tetragonal La₂AgPb [P4/mmm, tetragonal], at 6 GPa; DFT-PBE; volume 27.1 Å^3/atom
rhombohedral ordered SnS₀.₄Se₀.₆ [R-3m, rhombohedral]; DFT-r2SCAN; volume 26.1 Å^3/atom